Calculated properties

1. orthorhombic MgSiN2 (Pna21), -2.4% uniaxial strain along [100]: r²SCAN longest distance from N to its first shell of neighbours 1.748 Å, mean transverse strain 0.632 %
2. RhCoTa (C2/m, monoclinic), biaxial ε$_∥$ = -1%, (001) plane: r²SCAN volume 13.6 Å³ per atom